Computed values

Task: estimate the HSE06 result for interstitial H next to interstitial H in monoclinic ZrO2 (space group P21/c) (charge +1, spin 1/2, about C1 symmetry, nucleus: Zr with 7 O at 2.07 to 2.27 Å, 3.25 Å from the atom with the most spin) (remark: not checked against measurements; this charge is never the stable one).
Answer: C_Q(⁹¹Zr) -16.1 MHz and nuclear quadrupole coupling asymmetry η 0.38